First-principles data

formula; case; theory; remark; adsorption energy of the intact molecule, negative when bound [eV]
a-SiO2 with a surface OH coverage of 4.1 per nm²; "H2 adsorbed on a full inhibitor layer of benzotriazole (bound by benzotriazole + OH* → C6H4N3* + H2O; 2.1 per nm²), surface cell area 1.45 nm²"; HSE06-D3(BJ)//r²SCAN+rVV10; "r2SCAN+rVV10 missed its lab check on layers' densities and losses; one patch of a glass that a learned potential made; the slab has a lower form"; -0.08